Formula & System & Theory & Shortest In-N distance to the leaving ligand in the reactant [Å] & Longest In-N distance to the leaving ligand in the reactant [Å] & Total Wiberg-Mayer bond order to the leaving ligand & Bader charge on the leaving ligand in the reactant [e] & Electronic dissociation energy to unrelaxed fragments [kJ/mol] \\
\hline
the gas-phase reaction InMe2(Me-amd) → InMe2 + Me-amd & Me-amd: N,N'-dimethylacetamidinato & PBE0-D3(BJ) & 2.226 & 2.229 & 0.94 & -0.61 & 380 \\